First-principles data

With rev-vdW-DF2, we obtain for orthorhombic niobium molybdenum selenide NbMoSe4 (Amm2) (remark: doubtful: it includes the strain energy of another functional's geometry) a ΔE vs. Pmmn order of 2.789 meV per atom.

With r²SCAN+SOC, we obtain for tetragonal La2AsSe (P4/mmm) (remark: doubtful: it includes the strain energy of another functional's geometry) a ΔE vs. Pmmn order of 3.224 meV per atom.

Calculations on orthorhombic rubidium potassium carbide RbKC2 (Pmm2) with r²SCAN yield a ΔE vs. Pmmn order of 34.61 meV per atom.

Calculations on tetragonal Mg2SSe (P4/mmm) with PET-MAD-S 1.6 (machine-learned potential) yield a ΔE vs. Pmmn order of 10.96 meV per atom.

With rev-vdW-DF2, we obtain for orthorhombic TeSeO4 (Pmm2) a ΔE vs. Pmmn order of 5.052 meV per atom.

Calculations on orthorhombic Au2SnBi intermetallic (Amm2) with PBEsol yield a ΔE vs. Pmmn order of 21.01 meV per atom.